DFT results

ordered K1.5Rb0.5NiO2 (Amm2) by DFT-PBE (remark: doubtful) → hole effective mass (harmonic mean over directions) 1.737 m0